r2SCAN+rVV10 gives an inhibitor layer of FC6H4NH2 (bound by FC6H4NH2 + OH* → C6H5NF* + H2O) on amorphous HfO2 with 6.7 OH per nm² (1.19 nm² cell) (remark: this method missed its lab check on layers' densities and losses; one patch of a glass that a learned potential made) a saturation coverage (until sites run out or further molecules gain over 0.5 eV less than the first) of 3.3 molecules per nm².
r2SCAN+rVV10 gives an inhibitor layer of 1-hexene (bound by BuCHCH2 → C6H11* + ½ H2) on TiN(100) (clean surface) (surface cell area 1.78 nm²) (remark: this method missed its lab check on layers' densities and losses; its electronic state is in doubt; the full layer is unfavourable at 200 °C and 100 Pa; this layer may not form) a saturation coverage (until sites run out or further molecules gain over 0.5 eV less than the first) of 3.4 molecules per nm².
optB88-vdW//r2SCAN+rVV10 predicts that an inhibitor layer of benzenethiol (bound by PhSH → C6H5S* + ½ H2) on bare (110) face of tungsten (surface cell area 1.48 nm²) (remark: r2SCAN+rVV10 missed its lab check on layers' densities and losses) has a saturation coverage (until sites run out or further molecules gain over 2.0 eV less than the first) of 2.0 molecules per nm².
RPBE//r2SCAN+rVV10 predicts that an inhibitor layer of aniline (bound by aniline → C6H6N* + ½ H2) on Mo(110), with half a layer of O in threefold hollows (2×1) (1.82 nm² cell) (remark: r2SCAN+rVV10 missed its lab check on layers' densities and losses) has a saturation coverage (until sites run out or further molecules gain over 0.7 eV less than the first) of 3.3 molecules per nm².
rev-vdW-DF2//r2SCAN+rVV10 predicts that an inhibitor layer of imidazole (bound by imidazole → C3H3N2* + ½ H2) on bare (0001) face of ruthenium (surface cell area 1.57 nm²) (remark: r2SCAN+rVV10 missed its lab check on layers' densities and losses; this form may be reached only by further steps) has a saturation coverage (until sites run out or further molecules gain over 1.5 eV less than the first) of 4.4 molecules per nm².
r2SCAN+rVV10 gives an inhibitor layer of trimethoxy(phenyl)silane (bound by SiPh(OMe)3 + H* → SiC8H11O2* + CH4O) on amorphous Al2O3 with 7.2 OH per nm² (1.11 nm² cell) (remark: this method missed its lab check on layers' densities and losses; one patch of a glass that a learned potential made; sensitive to the site; the full layer is bonded otherwise than a lone molecule; the slab has a lower form) a saturation coverage (until sites run out or further molecules gain over 0.7 eV less than the first) of 1.8 molecules per nm².
RPBE//r2SCAN+rVV10 predicts that an inhibitor layer of diethyl disulfide (bound by Et2S2 → 2 C2H5S*) on bare (111) face of copper (surface cell area 1.48 nm²) (remark: r2SCAN+rVV10 missed its lab check on layers' densities and losses) has a saturation coverage (until sites run out or further molecules gain over 1.3 eV less than the first) of 2.7 molecules per nm².
r2SCAN+rVV10 gives an inhibitor layer of ethanol (bound by EtOH → C2H5O* + ½ H2) on bare cubic TaN(100), distorted (1.54 nm² cell) (remark: this method missed its lab check on layers' densities and losses; its electronic state is in doubt) a saturation coverage (until sites run out or further molecules gain over 0.9 eV less than the first) of 7.8 molecules per nm².
r2SCAN+rVV10 predicts that an inhibitor layer of butanethiol (bound by BuSH + OH* → C4H9S* + H2O) on GaN(0001) with 3/4 ML OH and 1/4 ML H2O on the top-layer Ga atoms (surface cell area 1.05 nm²) (remark: this method missed its lab check on layers' densities and losses; another form might fill its gaps; the slab has a lower form; this layer may not form) has a saturation coverage (until sites run out or further molecules gain over 0.6 eV less than the first) of 2.9 molecules per nm².